Calculated properties

P-4m2 Ga2AsP(100) [zincblende (110)] on I-42d CuGaSe2(110) by r2SCAN+rVV10 with dielectric-dependent hybrid r2SCAN band edges (remark: not checked against measurements) => valence band offset (Ga2AsP relative to CuGaSe2) 0.01 eV, conduction band offset (Ga2AsP relative to CuGaSe2) 0.54 eV